Crystal	System	Functional	Remark	Infrared intensity per cell for polarization perpendicular to the surface [km/mol]
α-cristobalite SiO2(101) surface with 4.9 single silanol groups per nm²	band of the Hf-O stretch of OH bonded to Hf (mixed with the bend of OH bonded to Hf; the 3rd highest in wavenumber of 3 such; 2 modes per cell) at the reacting site before the step Hf-O-H* + AlMe3 → Hf-O-AlMe2* + CH4 (earlier: HfCl4 binds at O-H and loses Cl as HCl, then H2O replaces the grafted group's Cl with OH, releasing HCl (three times)), cell area 1.6 nm²	PBEsol	not checked against measurements	2.2